Task: estimate the PET-MAD-S 1.6 (machine-learned potential) result for CaSnPb3S5 (space group Imm2) (remark: doubtful: the cell and its end members may not have kept one structure).
Answer: enthalpy of mixing ΔH_mix from the Immm end members CaPb4S5 and CaSn4S5 4.388 meV atom⁻¹